Computed values

We ran PBE on N6NbTa5 in Cm (+0.5% biaxial strain in the (010) plane) and found that its V/N is 11.6 Å³/atom.
When MoS2Se2W in Pm is calculated with PET-OMAD-S+D3(BJ) (machine-learned potential), the V/N is 17.6 Å³/atom.